Calculated properties

r2SCAN meta-GGA predicts that niobium at the indium position (NbIn) in Al3InAs4 (P-43m) (an ordered alloy) has a net atomic charge of Nb from Bader analysis, defect charge state +2 of 1.49 e, a net atomic charge of Nb from Bader analysis, defect charge state +1 of 1.39 e and a net atomic charge of Nb from Bader analysis, defect charge state 0 of 1.23 e.